Task: estimate the HSE06 ΔSCF on r²SCAN+rVV10 geometries result for a surface Zn atom (bonded to 3 O, and to Cl of the adsorbate; level with the adsorbate-free surface's top heavy atom) beside reacted BCl3 (split into BCl2 (on O and Zn) and Cl (on Zn)) on unfunctionalized (10-10) face of ZnO in the wurtzite structure (surface coverage 0.75 nm⁻²) (remark: its lab check passed, but had no case like this; other products may be lower).
Answer: ΔEB(Zn 2p3/2) relative to the substrate line 0.30 eV